Simulation summary

The band of the C-H stretch of CH3 bonded to N (one mode per cell) at the reacting site after the step Hf(NEtMe)4 → Hf(NEtMe)3* + NEtMe* on bare α-quartz SiO2(0001), closed by siloxane bridges (1.4 nm² cell) was studied in r2SCAN+rVV10 (remark: the product may have lower forms), where its mean internuclear distance r of the bonds taking part in the stretch equals 1.103 Å and its Cartesian interatomic force constant along the bond equals 26.7 eV/Å².
The band of the Si-H stretch of SiH2 bonded to two Si (the higher in wavenumber of 2 such; one mode per cell) at the reacting site before the step Cl* + H* → HCl(g) (with one atom from each of two neighbouring top atoms that aren't dimerised (SiH-Cl and SiH-H); each site atom also has an outer H) on H/Si(001)-(2×1) (fully covered apart from the reacting sites) (2.4 nm² cell) was studied in r2SCAN+rVV10, where its mean internuclear distance r of the bonds taking part in the stretch equals 1.482 Å and its Cartesian interatomic force constant along the bond equals 16.8 eV/Å².
The band of the Hf-Cl stretch of Cl bonded to Hf (one mode per cell) at the reacting site after the step O-H* + O-HfCl3* → (O)2HfCl2* + HCl (earlier: HfCl4 binds at O-H and loses Cl as HCl) on HfO2(-111) (monoclinic, hydroxylated, terminal OH 2.3/nm², bridging OH 2.3/nm²) (1.3 nm² cell) was studied in rev-vdW-DF2 (remark: the product may have lower forms), where its mean internuclear distance r of the bonds taking part in the stretch equals 2.357 Å.
The band of the N-H stretch of hydrogen-bonded NH2 bonded to two Si (the higher in wavenumber of 2 such; one mode per cell) at the reacting site before the step N-MoF5* + N2H4 → N-MoF4(NHNH2)* + HF (earlier: MoF6 binds at N-H and loses F as HF; one surface proton had also moved) on β-Si3N4(0001) with 6.0 NH2 and 6.0 NH per nm² (1.5 nm² cell) was studied in DFT (PBEsol), where its mean internuclear distance r of the bonds taking part in the stretch equals 1.068 Å.